DFT results

## bond-breaking step (CH3)3CNH2* → CH3C(CH2)(CH3)NH2* + hydrogen adatom on molybdenum (110) with a preadsorbed CO density of 10.7 nm⁻², surface cell area 1.12 nm²
RPBE//rev-vdW-DF2 results
remark: it binds differently on the clean surface
ΔEa,app (covered − clean), with gas-phase reference states: 2.70 eV

## the reaction Rh(MeCp)(chd)* → Rh(chd)* + (MeCp)* on Rh(111) precovered with 7.6 CO per nm², 1.57 nm² cell, chd: 1,3-cyclohexadiene
r2SCAN+rVV10//rev-vdW-DF2 results
remark: the same calculation in rev-vdW-DF2 missed its lab check on clean surfaces' barriers; the clean surface's value is doubtful; the saddle is mainly another motion than the bond's breaking; the slab's lower magnetic state isn't used
ΔEa,app (covered − clean), with gas-phase reference states: -0.93 eV